When the cubic GaP(100)/TiO2(112) [I4_1/amd] heterointerface is calculated with r²SCAN+rVV10 with HSE06 band edges, the valence band lineup (film measured from the substrate) is 2.57 eV and the conduction band lineup (film measured from the substrate) is 1.19 eV.
We ran r²SCAN+rVV10 with HSE06 band edges on monolayer SnS on NiSi2(111) (remark: this method failed a lab check: a barrier's change between two contacts, against spectra) and found that its electron injection barrier is 0.877 eV and its hole injection barrier is 1.26 eV.